Simulation summary

compound, case, theory, remark, harm. freq. [cm^-1]
α-cristobalite SiO2(101) with 4.9 single silanols per nm², "band of the bend of OH bonded to Si (mixed with the Si-O stretch of OH bonded to Si; motion of the slab's own bonds; the lower in wavenumber of 2 such; one mode per cell) at the reacting site after the step O-Ru(C5H5)* + H2O → O-Ru(OH)* + CpH (earlier: RuCp2 binds at O-H and loses Cp as CpH), 1.6 nm² cell", r2SCAN+rVV10, such values missed their lab check in r2SCAN+rVV10; the product may have lower forms, 892
β-Si3N4(0001) with 6.0 NH2/nm² and 6.0 NH/nm², "band of the bend of CH bonded to two C and Ru (mixed with the C-C stretch of CH bonded to two C and Ru; the highest in wavenumber of 4 such; one mode per cell) at the reacting site after the step N-H* + Ru(EtCp)(dmpd) → N-Ru(EtCp)* + Hdmpd (dmpd = 2,4-dimethylpentadienyl), cell area 1.5 nm²", DFT-PBEsol, such values missed their lab check in r2SCAN+rVV10; the product may have lower forms, 1380
ferroelectric orthorhombic hafnia, "Sr(Hf)–C(O), charge -1, at a 3-fold site of O, C1 symmetry, local vibrational mode: the highest of 2, mainly a stretch of O-C", PBEsol at r2SCAN's lattice, "its lab check passed, but had no case like this", 907